First-principles data

Calculations on the Mg₂InIrTeO₈(100) surface in C2, monoclinic with r²SCAN yield an ionization potential of 4.69 eV.
Calculations on the (010) surface of SiC in Pbam with r²SCAN yield an ionization potential of 5.77 eV. Experiment gives SiC (phase not stated) an ionisation energy of 6.5 eV (approximate value).
Calculations on the Ni₈Cr₂O₁₁(-111) surface in P-1, triclinic with r2SCAN+U yield an ionization potential of 4.74 eV.
With r²SCAN, we obtain for the MgHg₃Se₄(100) surface in P-43m, cubic an ionization potential of 5.78 eV.
With r2SCAN+rVV10, we obtain for the HfZrO₄(11-1) surface in P2₁/c, monoclinic an ionization potential of 7.19 eV.
Calculations on the (001) surface of InAl4N5 in P21 with r²SCAN yield an ionization potential of 5.58 eV.
With r2SCAN+rVV10, we obtain for the (0001) surface of PbBr2 in P-3m1 an ionization potential of 7.13 eV.
Calculations on the (100) surface of KNa2BiTe3 in P213 with r²SCAN yield an ionization potential of 4.90 eV.
With r²SCAN, we obtain for the Si₂(CN₂)N₂(110) surface in P4₂/m, tetragonal an ionization potential of 6.86 eV.
Calculations on the TlSbF₆(11-20) surface in R-3, rhombohedral with r2SCAN+rVV10 yield an ionization potential of 8.93 eV.
Calculations on the (110) surface of TiV2O7 in C2/c with r²SCAN yield an ionization potential of 8.70 eV.
Calculations on the Y₂MgNiO₆(112) surface in P2₁/c, monoclinic (without spin polarization) with r²SCAN yield an ionization potential of 6.33 eV.
Calculations on the ZnSeO₃(100) surface in Pbca, orthorhombic with r²SCAN yield an ionization potential of 7.47 eV.
Calculations on the (021) surface of Cu3BSe3 in Pnma with r2SCAN+rVV10 yield an ionization potential of 4.93 eV.
With r²SCAN, we obtain for the Cu₂W₄O₁₃(100) surface in P-1, triclinic an ionization potential of 5.56 eV.
With r²SCAN, we obtain for the AgCu₂PS₄(010) surface in Pmn2₁, orthorhombic an ionization potential of 5.34 eV.
Calculations on the MnGa₂O₄(11-20) surface in R-3, rhombohedral with r2SCAN+U yield an ionization potential of 5.87 eV.
With r²SCAN, we obtain for the (101) surface of CuAl2PN4 in I-42m an ionization potential of 4.72 eV.
With r²SCAN, we obtain for the Li₁₃InNb₁₄O₂₈(11-20) surface in P-3, trigonal an ionization potential of 3.14 eV.
With r²SCAN, we obtain for the (001) surface of BaGd2O4 in Pnma an ionization potential of 4.62 eV.
With LDA, we obtain for the K₂BaO₂(0001) surface in P-3m1, trigonal an ionization potential of 1.74 eV.
With r²SCAN, we obtain for the BaZr₄N₆(100) surface in C2/c, monoclinic an ionization potential of 1.48 eV.
Calculations on the (111) surface of Na2O2 in Cmce with GGA-PBEsol yield an ionization potential of 2.68 eV.
Calculations on the (001) surface of Cs2UO4 in I4/mmm with r²SCAN yield an ionization potential of 3.34 eV.
Calculations on the Al₂SbAs(110) surface in I-42d, tetragonal with r2SCAN+rVV10 yield an ionization potential of 5.35 eV.
Calculations on the SnF₄(001) surface in I4/mmm, tetragonal with r2SCAN+rVV10 yield an ionization potential of 11.32 eV.
With r²SCAN, we obtain for the Pb₃Hf₂O₁₀(100) surface in Pca2₁, orthorhombic an ionization potential of 7.32 eV.
Calculations on the BiGeSe₂I(201) surface in C2/m, monoclinic with r2SCAN+D4 yield an ionization potential of 5.36 eV.
With r²SCAN, we obtain for the (010) surface of MgAl6GeP8 in Pmn21 an ionization potential of 5.66 eV.
With r²SCAN, we obtain for the BaIn₂O₄(011) surface in P2₁/c, monoclinic an ionization potential of 5.02 eV.
Calculations on the Ca₂CdS₃(01-12) surface in P-3m1, trigonal with r2SCAN+rVV10 yield an ionization potential of 5.19 eV.
With r2SCAN+rVV10, we obtain for the Ga₂P₂HF(010) surface in Pmn2₁, orthorhombic an ionization potential of 6.51 eV.